formula	symmetry	method	result
V6PdGa	Pm-3	DFT-r2SCAN	V_zz(V) -1.63 ×10²¹ V/m²; (V_xx − V_yy)/V_zz at the V site 0.13; magnitude of e²qQ/h at the V site 2.04 MHz; V NQR frequency ν_NQR (highest line) 0.437 MHz; V_zz(Pd) 0.80 ×10²¹ V/m²; (V_xx − V_yy)/V_zz at the Pd site 0.00
Rb2MgGeTe4	I-42m	r2SCAN+rVV10	V_zz(Te) 54.9 ×10²¹ V/m²; (V_xx − V_yy)/V_zz at the Te site 0.29
CaPtZn	P-62m	DFT-r2SCAN	V_zz(Ca) -1.45 ×10²¹ V/m²; (V_xx − V_yy)/V_zz at the Ca site 0.06; magnitude of e²qQ/h at the Ca site 1.43 MHz; Ca NQR frequency ν_NQR (highest line) 0.306 MHz; V_zz(Zn) 2.01 ×10²¹ V/m²; (V_xx − V_yy)/V_zz at the Zn site 0.89
C8H7CuF3N4O4S	Cc	r2SCAN+rVV10	V_zz(Cu) 12.9 ×10²¹ V/m²; (V_xx − V_yy)/V_zz at the Cu site 0.75; magnitude of e²qQ/h at the Cu site 68.6 MHz; Cu NQR frequency ν_NQR (highest line) 37.4 MHz; V_zz(S) 1.98 ×10²¹ V/m²; (V_xx − V_yy)/V_zz at the S site 0.55
Y2CrVO8	F222	r2SCAN+U	V_zz(Cr) 10.6 ×10²¹ V/m²; (V_xx − V_yy)/V_zz at the Cr site 0.28; magnitude of e²qQ/h at the Cr site 38.5 MHz; Cr NQR frequency ν_NQR (highest line) 19.5 MHz; V_zz(V) -4.30 ×10²¹ V/m²; (V_xx − V_yy)/V_zz at the V site 0.20
MgSn4Te5	R-3m	r2SCAN+rVV10	V_zz(Mg) 0.20 ×10²¹ V/m²; (V_xx − V_yy)/V_zz at the Mg site 0.00; magnitude of e²qQ/h at the Mg site 0.986 MHz; Mg NQR frequency ν_NQR (highest line) 0.296 MHz
Zr4NiAg	P4/mcc	DFT-r2SCAN	V_zz(Zr) -5.39 ×10²¹ V/m²; (V_xx − V_yy)/V_zz at the Zr site 0.92; magnitude of e²qQ/h at the Zr site 23.0 MHz; Zr NQR frequency ν_NQR (highest line) 6.15 MHz; V_zz(Ni) 1.74 ×10²¹ V/m²; (V_xx − V_yy)/V_zz at the Ni site 0.00
Ca3Cu4Ga2	C2/m	DFT-r2SCAN	V_zz(Ga) 6.13 ×10²¹ V/m²; (V_xx − V_yy)/V_zz at the Ga site 0.49; magnitude of e²qQ/h at the Ga site 25.3 MHz; Ga NQR frequency ν_NQR (highest line) 13.2 MHz
BaGa3Ge	I4mm	DFT-r2SCAN	V_zz(Ba) 2.90 ×10²¹ V/m²; (V_xx − V_yy)/V_zz at the Ba site 0.00; magnitude of e²qQ/h at the Ba site 16.5 MHz; Ba NQR frequency ν_NQR (highest line) 8.27 MHz; V_zz(Ge) -0.11 ×10²¹ V/m²; (V_xx − V_yy)/V_zz at the Ge site 0.00
Ti5TaCo6	Immm	DFT-r2SCAN	V_zz(Ta) -1.09 ×10²¹ V/m²; (V_xx − V_yy)/V_zz at the Ta site 0.56; magnitude of e²qQ/h at the Ta site 83.2 MHz; Ta NQR frequency ν_NQR (highest line) 17.2 MHz
Mg5PdAu4	P4/mmm	DFT-r2SCAN	V_zz(Pd) 0.89 ×10²¹ V/m²; (V_xx − V_yy)/V_zz at the Pd site 0.00; magnitude of e²qQ/h at the Pd site 14.1 MHz; Pd NQR frequency ν_NQR (highest line) 4.24 MHz
ScZrSn	P4/nmm	DFT-r2SCAN	V_zz(Sc) -2.56 ×10²¹ V/m²; (V_xx − V_yy)/V_zz at the Sc site 0.00; magnitude of e²qQ/h at the Sc site 13.6 MHz; Sc NQR frequency ν_NQR (highest line) 2.92 MHz; V_zz(Zr) -0.82 ×10²¹ V/m²; (V_xx − V_yy)/V_zz at the Zr site 0.00
Ba4ZnBi8	Pmm2	r2SCAN+rVV10	V_zz(Zn) 1.51 ×10²¹ V/m²; (V_xx − V_yy)/V_zz at the Zn site 0.64; magnitude of e²qQ/h at the Zn site 4.45 MHz; Zn NQR frequency ν_NQR (highest line) 1.25 MHz
molybdenum sulfide selenide	P-3m1	r2SCAN+rVV10	V_zz(S) -5.49 ×10²¹ V/m²; (V_xx − V_yy)/V_zz at the S site 0.00; magnitude of e²qQ/h at the S site 9.21 MHz; S NQR frequency ν_NQR (highest line) 4.61 MHz
Ru2HfSi	Cmcm	DFT-r2SCAN	V_zz(Ru) -8.73 ×10²¹ V/m²; (V_xx − V_yy)/V_zz at the Ru site 0.67; magnitude of e²qQ/h at the Ru site 97.1 MHz; Ru NQR frequency ν_NQR (highest line) 27.1 MHz; V_zz(Hf) 7.87 ×10²¹ V/m²; (V_xx − V_yy)/V_zz at the Hf site 0.68
CrV2S4	C2/m	DFT-r2SCAN	V_zz(Cr) 1.92 ×10²¹ V/m²; (V_xx − V_yy)/V_zz at the Cr site 0.60; magnitude of e²qQ/h at the Cr site 6.97 MHz; Cr NQR frequency ν_NQR (highest line) 3.69 MHz; V_zz(V) -3.38 ×10²¹ V/m²; (V_xx − V_yy)/V_zz at the V site 0.63